H-transfer step from adsorbed CH2CHCCH to the Mo(110) surface, CH2CHCCH* → CH2CHCC* + H* / rev-vdW-DF2 (remark: not checked against measurements) / Δ_rE for separately adsorbed species 0.00 eV
CH3OH* dissociation into CH3* and OH* on Ru(10-11) / RPBE//rev-vdW-DF2 (remark: not checked against measurements) / Δ_rE for separately adsorbed species -0.90 eV